Simulation summary

Be5Au [F-43m]
functional: r²SCAN+D3(BJ)
D(E) averaged from about 0.4 eV below to about 0.4 eV above EF: 0.140 states/eV per atom

Pb2SnCd2S5 [R3m], (11-20) surface, 4.0 Å film
functional: MACE-MPA-0 (machine-learned potential)
surface energy: 0.11 J m⁻²